Calculated properties

compound & symmetry & method & net magnetic moment [μB/atom] \\
\hline
PdPt4Ga2Al & Pbam & DFT-PBE & 0.00 \\